{"formula": "W", "sg": "Pm3̄n", "case": "vacancy-mediated hafnium diffusion, occupying the W lattice site, associated with a missing W atom", "xc": "PBEsol on r2SCAN geometries", "remark": "not checked against measurements", "energy barrier for migration parallel to [100] [eV]": 3.53, "upper limit on the migration energy for diffusion in all three dimensions [eV]": 3.77, "energy of the highest solute–vacancy exchange transition state above the lowest-energy solute–vacancy pair [eV]": 0.34, "impurity–vacancy binding energy (positive if attractive) [eV]": 0.57}
{"formula": "reaction Rh(C2H4)2(acac)* → Rh(C2H4)(acac)* + C2H4* on Rh(111) precovered with 10.2 O per nm²", "case": "1.57 nm² cell, acac: acetylacetonate", "xc": "optB88-vdW//rev-vdW-DF2", "remark": "the same calculation in rev-vdW-DF2 missed its lab check on clean surfaces' barriers; any barrier to entering the layer is left out", "transition-state energy referenced to the vapour-phase reactant [eV]": -0.80}
{"formula": "single Pt atom adsorbed on clean RuO₂(110)", "xc": "transition-state theory on rev-vdW-DF2", "remark": "the same calculation in r2SCAN+rVV10 missed its lab check on barriers; the search for paths was incomplete; a saddle lies slightly off the traced path", "single-path hopping rate in the most favorable direction at 25 °C [s⁻¹]": 0.047, "single-path hopping rate in the most favorable direction at 100 °C [s⁻¹]": 31, "single-path hopping rate in the most favorable direction at 250 °C [s⁻¹]": 52000, "single-path hopping rate in the most favorable direction at 400 °C [s⁻¹]": 3.1e+06}
{"formula": "amorphous InGaZnO4 with 6.9 OH per nm²", "case": "band of the C-C stretch of CH3 bonded to C (mixed with the O-C stretch of CH2 bonded to C and O; the higher in wavenumber of 2 such; one mode per cell) at the reacting site after the step O-H* + Si(OEt)4 → O-Si(OEt)3* + EtOH, 1.2 nm² cell", "xc": "r2SCAN+rVV10", "remark": "such values missed their lab check in r2SCAN+rVV10; one small patch, and a learned potential made the glass; the product may have lower forms", "band position (harmonic approximation) [cm^-1]": 1083}
{"formula": "p(2×1)-O/Mo(110) (0.5 ML, threefold hollow)", "case": "C atom (bonded to 2 H, O and C; C-O 1.44 Å, C-C 1.51 Å; one of 2 alike) of intact adsorbed Si(OEt)4, areal coverage of 0.89 per square nanometer", "xc": "RPBE ΔSCF on r2SCAN+rVV10 geometries", "remark": "not checked against measurements; at best metastable, as a reacted form is lower; the hole is probably overscreened in this small cell", "core-level C 1s binding-energy shift (relative to C bonded to 2 H, O and C in gaseous Si(OEt)4, after adding the adsorbate-free surface's work function) [eV]": -0.09}
{"formula": "Ge(100)-(2×1) passivated with one I per dimer atom (two per dimer)", "case": "etch step (*Ge)2(*GeI)GeI + I(g) → (*Ge)2GeI2 + *GeI• (I• breaking the Ge-Ge dimer bond), lateral cell area of 1.28 nm²", "xc": "RPBE//r2SCAN+rVV10", "remark": "r2SCAN+rVV10 missed its lab check on barriers; a barrierless path may exist; its electronic state is in doubt; semilocal DFT tends to lower or remove radicals' barriers", "Ea from the adsorbed state [eV]": 0.61, "overall barrier height, max(Ej − Ei) for state j after state i [eV]": 0.63}
{"formula": "Ni(CH2CHCH2)Cp adsorbed on Al/Ni-terminated NiAl(110) precovered with 3.0 (Cp) per nm²", "case": "simulation cell of 1.64 nm² in the surface plane", "xc": "RPBE//rev-vdW-DF2", "remark": "the same calculation in rev-vdW-DF2 missed its lab check on clean surfaces", "formation energy against Ni(CH2CHCH2)Cp(g) [eV]": 0.38}
{"formula": "a bilayer of ZrSSe (S-Zr-Se from the bottom) on ZrSe2 with its upper layer shifted 5/12 of the cell's long diagonal from AbC CbA stacking", "case": "sites lettered from the bottom, anions in capitals, strained to a common lattice, AbC AcB is at 1/3", "xc": "r2SCAN+rVV10", "remark": "not checked against measurements", "E − E(AbC AcB) [meV per unit cell]": 7.07, "interlayer distance between facing atomic planes [Å]": 3.162, "electrostatic potential of the top vacuum region relative to the bottom one [mV]": -54.9}